Task: estimate the DFT-LDA result for In2Te (Cmcm, #63) (at 4 GPa).
Answer: near-Fermi-level density of states (DOS, window half-width ≈ 0.2 eV) 0.422 states/eV per atom